{"compound": "monoclinic MoIr₄Cu₃Al₄(100) slab", "space_group": "C2", "system": "slab thickness = 4.1 Å", "method": "r²SCAN+SOC", "work function Φ [eV]": 4.7}
{"compound": "Cd2Zn2S3Se", "space_group": "R3m", "system": "(11-20) surface, 4.0 Å film", "method": "r²SCAN", "theoretical Eg [eV]": 2.7}